LDA on r2SCAN+rVV10 geometries run on freestanding HfO2 membrane with (100) faces and 6 cation layers, derived from the polar oIII polymorph (Pca2_1), polar axis along c, 3 H2O adsorbed on each surface per 25 Å² cell (remark: not checked against measurements) finished: energy relative to the bulk monoclinic (P21/c) phase and free H2O at 0 K = -239.8 meV per cation, energy of the crystal that it was cut from relative to the bulk monoclinic (P21/c) phase = 48.6 meV per cation
r2SCAN+rVV10 run on freestanding ZrO2 membrane with (100) faces and 2 cation layers, derived from the polar oIII polymorph (Pca2_1), polar axis along c, 2 H2O adsorbed on each surface per 26 Å² cell (remark: not checked against measurements) finished: energy relative to the bulk monoclinic (P21/c) phase and free H2O at 0 K = -43.9 meV per cation, energy of the crystal that it was cut from relative to the bulk monoclinic (P21/c) phase = 34.8 meV per cation
r2SCAN on r2SCAN+rVV10 geometries run on freestanding Hf0.5Zr0.5O2 membrane with (211) faces and 5 cation layers, derived from the antipolar orthorhombic Pbca polymorph, cations ordered in alternating Hf and Zr planes, 4 H2O added to each face of the 90 Å² surface cell, Miller indices for a 10.0 × 5.2 × 5.1 Å cell (remark: not checked against measurements) finished: energy relative to the bulk monoclinic (P21/c) phase and free H2O at 0 K = 137.8 meV per cation, energy of the crystal that it was cut from relative to the bulk monoclinic (P21/c) phase = 40.9 meV per cation